First-principles data

We ran harmonic transition-state theory on RPBE//rev-vdW-DF2 on the reaction cyclo[CH(CH(CH3)2)CH2CH2CH(CH3)CH2CH2]* → cyclo[C(CH(CH3)2)CH2CH2CH(CH3)CH2CH2]* + H* on Ru(10-11) (remark: a lower path, on which other bonds change too, may exist) and found that its 300 °C reverse rate constant per site at unit coverages, log10(k/s⁻¹) is 1.0 and its log10 of the reaction probability per gas-surface collision at 300 °C is -22.0. We ran PBE0-D3(BJ) on the gas-phase reaction AlH(NMe2)2 → AlH(NMe2) + NMe2 (remark: not checked against measurements) and found that its bond dissociation enthalpy, ΔH_298 is 360.0 kJ/mol and its ΔS(298 K, 1 bar) for the reaction is 189 J/(mol K). When Au migration by the vacancy mechanism in Ti2N (P42/mnm) (on Ti's site, paired with a vacancy of Ti) is calculated with RPBE on r2SCAN geometries (remark: the same calculation in r2SCAN missed its lab check), the E$_{a}$ for diffusion at constant c$_{v}$ is 0.81 eV. When substitutional Fe in c-silicon (charge -1, spin 5/2, about Td symmetry, nucleus: Si with 3 Si at 2.34 Å and 1 Fe at 2.39 Å, 2.39 Å from the atom with the most spin, mean of 4 alike) is calculated with HSE06, the net spin within the atom's Voronoi cell is 0.118 electrons, the s contribution to the site's PAW-sphere spin magnetisation is 0.004 electrons, the atomic p spin population ρ$_{p}$ (PAW sphere) is 0.023 electrons and the d-orbital spin population in the atom's PAW sphere is 0.006 electrons. When atomic H adsorbed on bare TiN(111), ending in Ti (surface coverage 1.08 /nm²) is calculated with vdW-DF2, the length of the shortest adsorbate-to-surface H-Ti bond is 2.01 Å. We ran LAK + Boltzmann transport with a constant mean free path on Ni2Ta9S6 (P-62m) (r2SCAN structure) (remark: the same calculation in r2SCAN missed its lab check; so anisotropic that a polycrystal's value can lie far from the mean) and found that its 295 K Hall concentration (unsigned, from the mean Hall coefficient) is 0.674 ×10²² cm⁻³ and its Hall mobility μ$_{H}$ at 295 K per nanometer of mean free path is 1.72 cm²/(V s). We ran HSE06-D3(BJ)//r2SCAN+rVV10 on the reaction O-H* + InMe3 → O-InMe2* + CH4 (InMe3 = trimethylindium) on OH-terminated amorphous Al$_{2}$O$_{3}$ (7.2 OH nm⁻²) (simulation cell cross-section 1.11 nm²) (remark: not checked against measurements; one patch of a glass that a learned potential made; the slab has a lower form) and found that its ΔE$_{r}$ for forming the adsorbed products from the non-interacting reactants is -2.56 eV, its energy of the separated products relative to the separated reactants is -2.30 eV and its desorption energy E$_{des}$ of the gas-phase product is 0.26 eV. When a vacancy on the In sublattice in IGZO (P2/m, monoclinic) (no cation disorder, lowest-energy defect geometry at each charge) is calculated with r2SCAN (remark: a doubtful state; the supercell may bias an open shell's anisotropy; not checked against measurements), the P$_{min}$ (q = 0), lowest principal value of the elastic dipole tensor P$_{ij}$ (P > 0 for expansion) is -0.7 eV, the median of the three elastic dipole tensor eigenvalues for the defect with charge 0 (positive when the crystal tends to expand) is 2.2 eV and the elastic dipole tensor, max. principal value (q = 0, > 0 for expansion) is 11.2 eV. We ran r2SCAN+rVV10//rev-vdW-DF2 on Al(CH3CH(CH2)CH3)2(EtCp) adsorbed on Al-terminated RuAl(100) (remark: the same calculation in rev-vdW-DF2 missed its lab check on binding energies) and found that its G$_{ads}$ (harmonic), 10 Pa, 200 °C is -0.36 eV, its G$_{ads}$ (harmonic), 10 Pa, 300 °C is -0.03 eV and its G$_{ads}$ (harmonic), 10 Pa, 400 °C is 0.30 eV. When oxygen interstitial near the heterointerface of an amorphous SiO$_{2}$ film on amorphous InGaZnO$_{4}$ (in a-InGaZnO$_{4}$, 6.2 Å from interface 2, bonded to 1 In, 1 O and 1 Zn for q = +2, to 2 Ga, 1 In and 1 Zn for q = -2) is calculated with HSE06 (remark: one site in one model; the defect moves or rebonds away from this site; not converged with the cell's size; an unsure charge correction; this method missed its lab check), the trap energy E$_{T}$ − E$_{V}$ for the +2/0 transition, with respect to the a-InGaZnO$_{4}$ valence band is 1.33 eV, the E$_{CBM}$(a-InGaZnO$_{4}$) − ε(+2/0) is 1.30 eV, the trap energy E$_{T}$ − E$_{V}$ for the +2/0 transition, with respect to the a-SiO$_{2}$ valence band is 2.51 eV and the E$_{CBM}$(a-SiO$_{2}$) − ε(+2/0) is 4.97 eV. When an In atom (neighbours O at 2.03, 2.08 and 2.13 Å; nearest metal Zn at 2.66 Å; 3.22 Å from the defect) with the most spin in its sphere at an O vacancy holding one H (charge 0; as H on metal; the missing O was bonded to 3 Zn; nearest metals Zn at 1.6 Å, Zn at 1.7 Å, Zn at 2.8 Å, Zn at 3.1 Å and In at 3.2 Å) in amorphous In-Zn mixed oxide with a molar In-to-Zn ratio of 1:2 is calculated with HSE06 on r2SCAN geometries (remark: not checked against measurements; a learned potential made the glass; this method's Ga and In couplings were 30 to 70% too small in two measured radicals; the isotropic part lacks core polarization; this form is never the stable one in HSE06), the isotropic hyperfine interaction with the indium-115 nucleus is 2078 MHz, the smallest-magnitude principal value of the ¹¹⁵In hyperfine tensor is 1973 MHz, the middle eigenvalue of the In-115 hyperfine matrix (ordered by magnitude) is 1975 MHz and the largest-magnitude eigenvalue of the In-115 hyperfine matrix is 2285 MHz. We ran r2SCAN+rVV10//rev-vdW-DF2 on an adlayer of atomic I on Si-terminated TaSi2(10-12) (1.53 nm² cell) (remark: not checked against measurements; the surface itself rearranges) and found that its mean energy of formation per adsorbate from I2(g) at 7.9 per nm² is -1.34 eV. When an additional H atom in a-Ti$_{35}$Al$_{15}$N$_{50}$ (averaged over the simulated samples) is calculated with r2SCAN on a learned potential's geometries (remark: a learned potential made the glass; too high, as those sites weren't relaxed in DFT), the median energy of its other sites above the most stable is 1.81 eV. We ran r2SCAN+rVV10 on the reaction N-H* + Ti(NMe2)4 → N-Ti(NMe2)3* + HNMe2 (Ti(NMe2)4 = tetrakis(dimethylamido)titanium) on a-Si$_{3}$N$_{4}$ surface bearing 4.3 NH$_{2}$ groups and 4.3 NH groups per nm² (simulation cell cross-section 1.16 nm²) (remark: one patch of a glass that a learned potential made; the slab has a lower form) and found that its H–N separation at the saddle point for the bond that forms is 1.30 Å, its Ti–N separation at the saddle point for the bond that forms is 2.30 Å, its N–H separation at the saddle point for the bond that breaks is 1.28 Å, its Ti–N separation at the saddle point for the bond that breaks is 2.14 Å, its lower bound on the imaginary frequency of the transition state is 1083 cm⁻¹ and its zero-point energy difference between the transition state and the separated reactants is -0.03 eV. We ran r2SCAN+rVV10 on a free-standing (110) film of 16 cation layers cut from monoclinic (P21/c) ZrO2 (bare) (remark: not checked against measurements) and found that its mean cation q$_{Bader}$ (cation layer 7 from the surface, two-face average) is 2.67 e and its mean cation q$_{Bader}$ (cation layer 8 from the surface, two-face average) is 2.67 e. We ran ωB97M-V//ωB97X-D3(BJ) on the reaction HfF$_{4}$(C$_{2}$H$_{4}$)(g) → HfF$_{3}$(C$_{2}$H$_{4}$)(g) + F(g) (remark: not checked against measurements) and found that its bond dissociation energy (BDE) at 0 K is 6.12 eV.